{"compound": "Hg2ZnTe3", "space_group": "Imm2", "system": "(010) surface, 6.9 Å film", "method": "Stillinger-Weber (force field)", "specific surface energy [J/m²]": 0.4}
{"compound": "wurtzite AlP", "system": "(11-20) facet, 9.6 Å thick film", "method": "PBEsol", "specific surface energy [J/m²]": 0.9}
{"compound": "intermetallic NiCuAl2", "space_group": "P4/mmm", "system": "(110) facet, 4.1 Å thick film", "method": "PBE", "specific surface energy [J/m²]": 1.3}
{"compound": "CuLaOSe", "space_group": "P4/nmm", "system": "(100) facet, 4.0 Å thick film", "method": "SevenNet-l3i5+D3(BJ) (machine-learned potential)", "specific surface energy [J/m²]": 0.9}
{"compound": "tin sulfide SnS2", "space_group": "Fd-3m", "system": "(001) facet, 7.9 Å thick film", "method": "PBE", "specific surface energy [J/m²]": 0.3}
{"compound": "indium nitride InN", "system": "(10-10) facet, 6.2 Å thick film", "method": "PBE", "specific surface energy [J/m²]": 1.1}
{"compound": "scandium aluminum nitride Sc4AlN5", "space_group": "C2/m", "system": "(100) facet, 13.5 Å thick film", "method": "r2SCAN", "remark": "doubtful: it includes the strain energy of another functional's geometry", "specific surface energy [J/m²]": 3.8}
{"compound": "cobalt nickel silicide Co2NiSi6", "space_group": "Immm", "system": "(100) facet, 3.8 Å thick film", "method": "MACE-MPA-0 (machine-learned potential)", "specific surface energy [J/m²]": 1.5}
{"compound": "RuGeO4", "space_group": "Cmmm", "system": "(010) surface, 9.5 Å film", "method": "PBE", "remark": "doubtful: it includes the strain energy of another functional's geometry", "specific surface energy [J/m²]": 1.3}
{"compound": "niningerite (MgS)", "system": "(001) facet, 13.1 Å thick film", "method": "LDA", "remark": "doubtful: it includes the strain energy of another functional's geometry", "specific surface energy [J/m²]": 0.6}
{"compound": "zinc telluride ZnTe", "system": "(110) facet, 8.6 Å thick film", "method": "PBE", "remark": "doubtful: it includes the strain energy of another functional's geometry", "specific surface energy [J/m²]": 0.2, "expt.": "surface energy 0.56 J/m² ((110) face, fracture energy, fracture experiments)"}
{"compound": "Fe", "space_group": "Fm-3m", "system": "(001) surface, 18.7 Å film", "method": "PET-MAD-S 1.6 (machine-learned potential)", "specific surface energy [J/m²]": 3.6, "expt.": "Fe (δ, Im-3m): mean surface energy 2.08 J/m² (at the melting point)"}